DFT results

Q: What does HSE06 + SOC give for electrons in PtGeSeS2 (space group C2/m)?
A: The Seebeck coefficient at 600 K and a carrier concentration of 1e+18 cm⁻³ is -470 μV K⁻¹, the Seebeck coefficient at 600 K and a carrier concentration of 1e+19 cm⁻³ is -276 μV K⁻¹, the Seebeck coefficient at 600 K and a carrier concentration of 1e+20 cm⁻³ is -115 μV K⁻¹ and the Seebeck coefficient at 600 K and a carrier concentration of 1e+21 cm⁻³ is -72 μV K⁻¹.

Q: What does r²SCAN+rVV10 give for Rb2ZnI4 (space group P21/m) (remark: has imaginary modes; without LO-TO splitting)?
A: The highest optical phonon frequency at Γ is 187 1/cm.

Task: estimate the r2SCAN result for Ac3O4I (space group P4/mmm).
Answer: constant-volume specific heat capacity at 298 K 0.202 kJ/(kg K)

Task: estimate the r²SCAN+rVV10 result for BaCuDyTe3 (space group #63).
Answer: Cu–Te nearest-neighbor distance 2.64 Å, Dy–Te nearest-neighbor distance 3.01 Å and Ba–Te nearest-neighbor distance 3.45 Å

Task: estimate the r2SCAN result for Al2Ba3Sn2 (space group #71).
Answer: high-energy cut-off of the phonon spectrum 46 meV

Task: estimate the r2SCAN result for SmB3O6 (space group C2/c) (at 300 K).
Answer: force from third-order IFCs as % of that from second-order IFCs at classical thermal displacements 13, percentage contribution of four-phonon processes to the scattering of heat-carrying phonons 13 and tunnelling contribution as a percentage of thermal conductivity 9

Q: What does HSE06 + SOC give for cooperite (platinous sulfide)?
A: The thermopower of the undoped material at 900 K assuming DOS-proportional scattering is -461 μV K⁻¹.

Task: estimate the r2SCAN result for Ag2CaP2Sr (space group #164) (300 K).
Answer: phonon thermal conductivity in the a direction inside one 100 nm grain 2.4 W/m·K, b-axis κ_ph within one 100 nm crystallite 2.4 W/m·K and lattice thermal conductivity along the c axis within a single 100 nm grain 1.4 W/m·K

Q: What does r²SCAN and HSE06 give for LiEuPS4 (space group I41/acd)?
A: The centre of the most intense infrared absorption band is 435 1/cm, the intensity of the strongest IR band is 587 km/mol, the total infrared absorption intensity is 2024 km/mol and the frequency of the highest polar LO mode is 587 1/cm.

Q: What does HSE06 + SOC give for electrons in CaAlTaO5 (space group C2/c)?
A: The Seebeck coefficient at 600 K and a carrier concentration of 1e+18 cm⁻³ is -706 μV K⁻¹, the Seebeck coefficient at 600 K and a carrier concentration of 1e+19 cm⁻³ is -509 μV K⁻¹, the Seebeck coefficient at 600 K and a carrier concentration of 1e+20 cm⁻³ is -316 μV K⁻¹ and the Seebeck coefficient at 600 K and a carrier concentration of 1e+21 cm⁻³ is -149 μV K⁻¹.

As measured, EuCl2 (Pnma) has a density of 4.9 g/cm³ (PbCl2 type, 298 K, X-ray diffraction).
Q: What does r²SCAN+rVV10 give for europous chloride (space group #62)?
A: The ΔE_hull is 0.0 meV atom⁻¹, the cohesion energy is 4.51 eV/atom and the calculated density is 5.04 g/cc.

Task: estimate the r2SCAN result for thortveitite (scandium pyrosilicate) (space group #12).
Answer: heat capacity per unit mass at room temperature 0.709 kJ/(kg K)